crystal	symmetry	theory	result
Y5Au2Te2	Cmce	r²SCAN+rVV10	field gradient Vzz (Au) 8.81 ×10²¹ V/m²; field gradient's asymmetry (Au) 0.18; quadrupole coupling size (Au) 116 MHz; highest NQR line (Au) 58.6 MHz; field gradient's asymmetry (Te) 0.11
Ti₂CoAl	I4/mmm	r2SCAN	states at the Fermi level per eV per atom of its element (Ti 3d) 0.84; states at the Fermi level per eV per atom of its element (Co 3d) 0.38; states at the Fermi level per eV per atom of its element (Al 3p) 0.23
Cs₂VBr₅	I4mm	r²SCAN + SOC	magnetic anisotropy constant 0.21 MJ/m³; magnetic anisotropy energy 0.41 meV per magnetic atom
YFeC	P4₂/mmc	r2SCAN	field gradient's asymmetry (Y) 0.14; field gradient's asymmetry (Fe) 0.06; field gradient's asymmetry (C) 0.19